GGA-PBEsol predicts that Cu6AgKO4 in R-3m, No. 166 (remark: doubtful) has a hole mass (harmonic mean over directions) of 0.768 m_e.